Calculated properties

compound & space group & case & method & result \\
\hline
L12 Pt$_3$Ag & Pm$\bar{3}$m, #221 & Sn replacing Ag, 1/8 substitution & LDA & density of states within about 0.4 eV of the Fermi energy 0.878 states/eV per atom \\
Au$_4$Sn$_2$Bi$_3$ & C2/m, #12 & - & PBEsol & formation energy -0.07 eV atom⁻¹ \\
Mg$_2$NiSi & P6$_3$/mmc, #194 & (10$\bar{1}$0)-oriented surface, 7.1 Å thick layer & v2-sregTM & WF 3.59 eV \\
rhombohedral BaCeO3 & R-3c & (11-20) surface, 9.4 Å film & r2SCAN & E$_{surf}$ 0.87 J/m^2 \\
YRh$_2$Ga$_2$ & P4/nmm, #129 & (100)-oriented surface, 4.2 Å thick layer & PBEsol & calculated VBM–CBM gap 0.00 eV \\
Ta$_3$In$_2$Se$_6$ & C2, #5 & - & HSE06 & density of states within about 0.4 eV of the Fermi energy 0.247 states/eV per atom \\
NbTi5Si6 & Immm & - & r2SCAN & density of states within about 0.4 eV of the Fermi energy 0.547 states/eV per atom \\
LuIrAl & P$\bar{6}$2m, #189 & (10$\bar{1}$0)-oriented surface, 17.9 Å thick layer & r2SCAN & E$_{surf}$ 1.74 J/m^2 \\
RhO$_2$ & Pa$\bar{3}$, #205 & (110)-oriented surface, 10.2 Å thick layer & r2SCAN+D3(BJ)-ATM & calculated VBM–CBM gap 0.00 eV \\
Sc$_3$Ir$_2$Cu & P4/mmm, #123 & neutral Sc-on-Ir antisite, 24 atoms/cell & r2SCAN & density of states within about 0.4 eV of the Fermi energy 0.554 states/eV per atom \\
AgAl$_7$ & Fm$\bar{3}$m, #225 & Sn replacing Al (next to 2 Ag and 10 Al), 1/28 substitution & PBEsol & density of states within about 0.4 eV of the Fermi energy 0.355 states/eV per atom \\
monoclinic SmCa$_4$B$_3$O$_{10}$ & Cm & La at the Ca position (La$_{\mathrm{Ca}}$) (site 1 of 2), substituted fraction x = 1/8 & PBEsol & total magnetic moment per cell 11 Bohr magnetons; maximum local spin moment 5.265 Bohr magnetons \\